Simulation summary

PtMo<sub>2</sub> (#12)
functional: r²SCAN
mean Bader charge (Mo): 0.48 e
mean Bader charge (Pt): -0.95 e